Computed values

When GaInMn2O6 (space group R3) is calculated with HSE06, the calculated energy gap between occupied and unoccupied states is 1.417 eV and the highest spin moment of any atom is 4.255 μ_B.
We ran HSE06 on Sb on the Te site in SSe2Sn2Te (space group C2/m) (1/4 substitution) and found that its calculated energy gap between occupied and unoccupied states is 0.000 eV.
When Hf2TiInN (space group P4/mmm) is calculated with HSE06, the calculated energy gap between occupied and unoccupied states is 0.000 eV.
We ran PBEsol on Al substituting for Ni (4-fold site) in Ni2Mo3O8 (space group P63mc) (1 in 4) and found that its calculated energy gap between occupied and unoccupied states is 0.000 eV.
We ran OFR2 on AlGa3P3Sb (space group P3m1) and found that its calculated energy gap between occupied and unoccupied states is 0.000 eV.
We ran r2SCAN on Al on the Mo site (site 2 of 2) in ordered W0.5Mo0.5S2 (space group R3m) (x_Al = 25%) and found that its calculated energy gap between occupied and unoccupied states is 0.000 eV.
When a neutral vacant O site (next to 2 Ni and 1 Ta) in NiO4Ta (space group I4_1md) (36 atoms/cell) is calculated with HISS (remark: doubtful: the run may have ended in a false, metastable or unconverged electronic or spin state), the calculated energy gap between occupied and unoccupied states is 0.000 eV.
When As4Ga6PSb (space group Pm) is calculated with AM05, the calculated energy gap between occupied and unoccupied states is 0.042 eV.
We ran r²SCAN+D3(BJ)-ATM on Ir on the Cu site in stannite Cu2GeS4Zn (space group I-42m) (1/8 substitution) and found that its calculated energy gap between occupied and unoccupied states is 0.041 eV.
We ran LDA on Sn on the In site (site 1 of 7) in As4In7N2P (space group Imm2) (x_Sn = 14.3%) and found that its calculated energy gap between occupied and unoccupied states is 0.000 eV.
We ran HSE06 on As on the Bi site in AuBiSr (space group P6_3/mmc) (1/8 substitution) and found that its calculated energy gap between occupied and unoccupied states is 0.000 eV.
When P on the S site (next to 3 Cd and 1 Hg) in Cd3Hg2S7Zn2 (space group R3m) (x_P = 14.3%) is calculated with r²SCAN+rVV10, the calculated energy gap between occupied and unoccupied states is 0.000 eV.
We ran HSE06 on Ga on the Cd site in chalcopyrite As2CdGe (1/8 substitution) and found that its calculated energy gap between occupied and unoccupied states is 0.000 eV.
We ran DD-r²SCANH on neutral Ti on the La site in LaNaO6Ti2 (space group R3) (40 atoms/cell) and found that its calculated energy gap between occupied and unoccupied states is 2.268 eV, its net magnetic moment of the simulation cell (spin only) is 1 μ_B and its highest spin moment of any atom is 0.655 μ_B.
We ran vdW-DF2 on Pb substituting for In (site 4 of 7) in In7P2Sb5 (space group Cm) (1 in 21) and found that its calculated energy gap between occupied and unoccupied states is 0.000 eV.
We ran HSE06 on Ga on the Zn site (site 4 of 4) in Cd3Te7Zn4 (space group R3m) (x_Ga = 8.33%) and found that its calculated energy gap between occupied and unoccupied states is 0.000 eV.
We ran rVV10 on Bi on the Se site (site 3 of 6) in Ga3In5Se6Te2 (space group P1) (1/12 substitution) and found that its calculated energy gap between occupied and unoccupied states is 0.000 eV.
When N substituting for P (site 1 of 2) in B7P2As3Sb2 (space group R3m) (1 in 6) is calculated with GFN1-xTB (tight binding), the calculated energy gap between occupied and unoccupied states is 0.171 eV.
When Bi on the Zn site (site 4 of 4) in Mg4S7SeZn4 (space group P3m1) (1/12 substitution) is calculated with PBEsol0, the calculated energy gap between occupied and unoccupied states is 1.873 eV, the net magnetic moment of the simulation cell (spin only) is 1 μ_B and the highest spin moment of any atom is 0.362 μ_B.
When FePSe (space group P2_1/c) is calculated with HSE12s (remark: doubtful: the cells may differ in a second way, such as a distortion that only some of them made, so their differences needn't come from the stated change), the calculated energy gap between occupied and unoccupied states is 0.688 eV.
When Sn on the In site in ordered In0.5Ga0.5Sb (space group Pmc2_1) (1/8 substitution) is calculated with HSE06, the calculated energy gap between occupied and unoccupied states is 0.000 eV.
We ran LDA on Te on the I site in a sheet of ClI2Rh (1/16 substitution) and found that its calculated energy gap between occupied and unoccupied states is 0.358 eV.
When Se on the S site (4-fold site) in LaNiS3Sc (space group P2_1/m) (1/12 substitution) is calculated with r²SCAN+rVV10, the calculated energy gap between occupied and unoccupied states is 0.000 eV.
We ran LDA on Si on the Ga site in chalcopyrite CuGaSe2 (space group I-42d) (x_Si = 25%) and found that its calculated energy gap between occupied and unoccupied states is 0.000 eV.
We ran LDA on the neutral Cu interstitial in As6Ga5In3P2 (space group P1) (32 atoms/cell) and found that its calculated energy gap between occupied and unoccupied states is 0.000 eV.
We ran r2SCAN on Si on the Al site (site 2 of 2) in ordered In0.6Al0.4Sb (space group R3m) (1/8 substitution) and found that its calculated energy gap between occupied and unoccupied states is 0.000 eV.
When Y on the Ir site in arsenopyrite-type IrN2 (1/12 substitution) is calculated with r2SCAN, the calculated energy gap between occupied and unoccupied states is 0.124 eV.
We ran SOGGA11 on Bi on the Sb site in Ba3NiO9Sb2 (space group P-3m1) (1/4 substitution) and found that its calculated energy gap between occupied and unoccupied states is 0.104 eV.
When Ga on the Sn site (site 3 of 4) in CGe7Si4Sn4 (space group Cm) (x_Ga = 25%) is calculated with HSE06, the calculated energy gap between occupied and unoccupied states is 0.000 eV.
We ran HSE06 on a neutral C vacancy in SnSi10C (space group Pm) (48-atom cell) and found that its calculated energy gap between occupied and unoccupied states is 0.091 eV and its highest spin moment of any atom is 0.001 μ_B.
When Cd on the Ag site in Ag2HgS2SnTe2 (space group Fmm2) (1/8 substitution) is calculated with PBEsol, the calculated energy gap between occupied and unoccupied states is 0.000 eV.
When Ga on the Ge site in clinopyroxene CaGe2O6Zn (space group C2/c) (1/8 substitution) is calculated with DD-RSH-CAM, the calculated energy gap between occupied and unoccupied states is 3.502 eV, the net magnetic moment of the simulation cell (spin only) is 1 μ_B and the highest spin moment of any atom is 0.803 μ_B.